| formula | space group | case | functional | remark | E_vac − EF [eV] |
|---|---|---|---|---|---|
| tetragonal TiNi2Al5 | I4/mmm, #139 | (100) facet, 3.9 Å film | PBEsol | - | 4.44 |
| rhombohedral ordered W0.6Mo0.4 | R-3m, #166 | (0001) facet, 4.5 Å film | WC | doubtful | 3.53 |